First-principles data

Task: estimate the r2SCAN result for Zn-doped Σ5 (210)[001] symmetric tilt grain boundary of bcc W (on the most open W site of the GB, 1 solute/0.90 nm²) (remark: this method missed its lab check).
Answer: impurity segregation energy with respect to the substitutional position in bulk W (negative = attractive) -0.46 eV